Calculated properties

According to hybrid DFT (HSE06), KAg$_{2}$VO$_{4}$ in #15 has a calculated electronic band gap of 3.0 eV.
At the rev-vdW-DF2 level, VS$_{2}$ in #164 shows a calculated electronic band gap of 0.0 eV.
At the hybrid DFT (HSE06) level, TlNdO3 in Ibca (remark: 4f levels left out) shows a calculated electronic band gap of 2.3 eV.
According to DFT (r2SCAN), LaRhAl$_{2}$ in #63 has a calculated electronic band gap of 0.0 eV.